Calculated properties

Th8FeCo6NiSb8 (F-43m)
functional: r2SCAN+rVV10
incompressibility: 116 GPa

ZrGa3 (I4/mmm, no. 139)
functional: r²SCAN
shear elastic modulus: 83 GPa
modulus of elasticity in tension: 198 GPa

Zn2InGaAl2Sn2N8 (Pc, no. 7)
functional: HSE06
theoretical band gap: 2.34 eV

Ti2W3O13 (C2221, no. 20)
functional: r2SCAN+U
formation enthalpy: -2.45 eV atom⁻¹